DFT results

L12 ZrRh3 was studied in PBEsol (remark: without LO-TO splitting), where its highest phonon wavenumber at q = 0 (without LO–TO splitting) equals 215 cm^-1.
B6Si in R-3m was studied in PET-OMat-S (machine-learned potential) (remark: without LO-TO splitting), where its highest phonon wavenumber at q = 0 (without LO–TO splitting) equals 976 cm^-1.
Within PBEsol, Ag3AlGa2O6 in C2/m (uniaxial ε_[001] = +2%, ε⊥ = 0) (remark: without LO-TO splitting) is found to have a highest phonon wavenumber at q = 0 (without LO–TO splitting) of 634 cm^-1.
Within PBEsol, PdAg2Sn4 in R-3m (remark: without LO-TO splitting) is found to have a highest phonon wavenumber at q = 0 (without LO–TO splitting) of 185 cm^-1.
Ni4Au in R-3m (under an applied pressure of 8 GPa) was studied in EAM (force field) (remark: without LO-TO splitting), where its highest phonon wavenumber at q = 0 (without LO–TO splitting) equals 317 cm^-1.
Within PBEsol, ordered Ag2Si0.5Ge0.5Te3 in Cm (remark: without LO-TO splitting) is found to have a highest phonon wavenumber at q = 0 (without LO–TO splitting) of 345 cm^-1.
Within PET-MAD-S 1.6 (machine-learned potential), BaGaPO in P3m1 (remark: without LO-TO splitting) is found to have a highest phonon wavenumber at q = 0 (without LO–TO splitting) of 574 cm^-1.
Within PBEsol, InGa2Sn in Fm-3m (remark: without LO-TO splitting) is found to have a highest phonon wavenumber at q = 0 (without LO–TO splitting) of 103 cm^-1.
Within SevenNet-0 (machine-learned potential), Sr2CuO4 in I4/mmm (remark: without LO-TO splitting) is found to have a highest phonon wavenumber at q = 0 (without LO–TO splitting) of 452 cm^-1.
Al4AuCu in I422 (cell parameters taken from Mg4AuCu) was studied in PET-MAD-S 1.6 (machine-learned potential) (remark: without LO-TO splitting), where its highest phonon wavenumber at q = 0 (without LO–TO splitting) equals 213 cm^-1.
Within HSE06, BaGaH5 in F-43m (remark: without LO-TO splitting) is found to have a highest phonon wavenumber at q = 0 (without LO–TO splitting) of 1841 cm^-1.
ordered YSc0.5In0.5N2 in Pmmm was studied in PBEsol (remark: without LO-TO splitting), where its highest phonon wavenumber at q = 0 (without LO–TO splitting) equals 591 cm^-1.
Within Stillinger-Weber (force field), Cd4Hg2S3TeSe2 in Cm (-2.4% (001) biaxial strain) (remark: without LO-TO splitting) is found to have a highest phonon wavenumber at q = 0 (without LO–TO splitting) of 359 cm^-1.
Within HSE06, CuAl2-type AgIn2 (remark: doubtful: differences from other cells or methods may come from unequal k-meshes, smearings or other settings; without LO-TO splitting) is found to have a highest phonon wavenumber at q = 0 (without LO–TO splitting) of 175 cm^-1.
Within HSE06, L12 Pt3Cd (+1.6% (001) biaxial strain) (remark: without LO-TO splitting) is found to have a highest phonon wavenumber at q = 0 (without LO–TO splitting) of 191 cm^-1.
Within PBEsol, La6LuScO2 in Fm-3m (-1% (001) biaxial strain) (remark: without LO-TO splitting) is found to have a highest phonon wavenumber at q = 0 (without LO–TO splitting) of 357 cm^-1.
Within r2SCAN, ordered Zn0.5Cd0.5S0.5Se0.5 in Cm (+0.5% (001) biaxial strain) (remark: without LO-TO splitting) is found to have a highest phonon wavenumber at q = 0 (without LO–TO splitting) of 296 cm^-1.
Within PBEsol, LiPtH in P4/mmm (remark: without LO-TO splitting) is found to have a highest phonon wavenumber at q = 0 (without LO–TO splitting) of 963 cm^-1.
Within r2SCAN, ordered Mg0.25Cd0.75S in P3m1 (remark: without LO-TO splitting) is found to have a highest phonon wavenumber at q = 0 (without LO–TO splitting) of 362 cm^-1.
Hf2PtS5Se in P3m1 (uniaxial [1-100] strain of +2%) was studied in rVV10 (remark: without LO-TO splitting), where its highest phonon wavenumber at q = 0 (without LO–TO splitting) equals 315 cm^-1.
Within r2SCAN, Mg2ScPt3 in P4/mmm (remark: without LO-TO splitting) is found to have a highest phonon wavenumber at q = 0 (without LO–TO splitting) of 349 cm^-1.
HfCoZn in Cmcm was studied in r2SCAN (remark: without LO-TO splitting), where its highest phonon wavenumber at q = 0 (without LO–TO splitting) equals 265 cm^-1.
ordered InAs0.8Sb0.2 in R3m (under an applied pressure of 1 GPa) was studied in PBEsol (remark: without LO-TO splitting), where its highest phonon wavenumber at q = 0 (without LO–TO splitting) equals 221 cm^-1.
InMnGaF6 in P312 was studied in r2SCAN (remark: without LO-TO splitting), where its highest phonon wavenumber at q = 0 (without LO–TO splitting) equals 507 cm^-1.